compound; space group; case; theory; remark; result
(001) AgScTe2 surface; #113; 13.7 Å slab; HISS+SOC; -; computed band gap 1.7 eV
Sn7Co3; #229; neutral cobalt vacancy (V_Co), supercell of 40 atoms; DFT (LDA); -; density of states within about 0.4 eV of the Fermi level 0.527 states/eV per atom
Zr2Pd2AlSb; I-42d; (110) surface, 8.8 Å film; DFT (r2SCAN); -; surface energy 1.8 J/m²
InGaSeTe; -; sheet; hybrid DFT (HSE06); doubtful; ionization potential 5.9 eV
Sn8Ru; #189; -; vdW-DF2; -; density of states within about 0.4 eV of the Fermi level 0.669 states/eV per atom
(101) PtIr8 surface; #139; 13.9 Å slab; r²SCAN+SOC; -; density of states within about 0.2 eV of the Fermi level 1.066 states/eV per atom
GeSi7C7Sn; #8; neutral silicon vacancy (V_Si) (site 4 of 7), 48-atom supercell, elemental reference states; DFT (r2SCAN); -; formation energy 1.3 eV
ZnAuNi2; -; (100)-cut slab, with a thickness of about 8 Å, orientation given in the ordered crystal's own axes; hybrid DFT (HSE06); doubtful: the cells may be in different spin or electronic states, so their differences needn't come from the stated change; density of states within about 0.2 eV of the Fermi level 0.505 states/eV per atom
SnFeLa2O6; #148; -; DFT (r2SCAN); not the ground state; largest spin moment on one atom 3.550 μB
In2Ga2P3As; P1; neutral Ga vacancy (site 4 of 4), 32-atom cell, from the pure elements; DFT (r2SCAN); doubtful; formation energy 4.0 eV
CuZn2P2O8; P-1; (001) surface, 6.1 Å film; DFT (PBEsol); -; net magnetic moment 0.1 μB per atom
In2Hf5; #12; -; hybrid DFT (HSE06); doubtful: it includes the strain energy of another functional's geometry; formation energy -0.1 eV per atom
Cd4HgS2Te2Se; Cm; -; DFT (r2SCAN); -; "mean distance from Se to its 4 nearest neighbours 2.671 Å; mean distance from Te to its 4 nearest neighbours 2.814 Å"
MgPd4Zn3; P4/mmm; neutral Pd-on-Mg antisite, 32-atom cell; hybrid DFT (HSE06); -; density of states within about 0.4 eV of the Fermi level 0.190 states/eV per atom
BiScK2Te4; #10; substitutional iodine on the tellurium site (I_Te) (next to 2 Bi, 3 K and 1 Sc), 1 of 16 replaced; DFT (LDA); doubtful: it includes the strain energy of another functional's geometry; substitution energy -0.1 eV
SrTlO2Br; P21/m; (010) surface, 8.7 Å film; DFT (r2SCAN); -; computed smallest direct gap 2.488 eV
(100) Ga5NAs4 surface; #44; 3.8 Å slab; DFT (r2SCAN); -; ionization potential 5.8 eV
ZnSn4MgO6; -; neutral zinc on the tin site (Zn_Sn) (site 2 of 4) in a sheet, supercell of 36 atoms; r²SCAN+D3(BJ); doubtful; ionization potential 5.3 eV
Mo2Ba4S7O; #12; -; PBEsol+DMFT; -; "largest lasting moment of a d shell in the paramagnet 0.830 μB; largest instantaneous moment of a d shell 1.950 μB; mass enhancement of the quasiparticles 1.757"
Au2Ag3; I4/mmm; In substituting for Ag (next to 8 Ag and 4 Au), 1 in 15; r²SCAN+SOC; -; density of states within about 0.4 eV of the Fermi level 0.258 states/eV per atom
ZnW2Ti3; -; (110)-cut slab, thickness ~9 Å, Hf replacing the outermost Ti atoms; BEEF-vdW; -; work function 4.6 eV
Sb6S4Se2Te3; -; neutral sulfur on the selenium site (S_Se) (3-fold site) in a sheet, supercell of 30 atoms; GAM; doubtful; electron affinity 4.1 eV
(110) AlAu3Pd surface; #12; 11.4 Å slab; DFT (PBEsol); -; surface energy 1.4 J/m²
In7As2Sb5; #12; substitutional tin on the arsenic site (Sn_As), 1 of 6 replaced; hybrid DFT (HSE06); -; density of states within about 0.4 eV of the Fermi level 0.463 states/eV per atom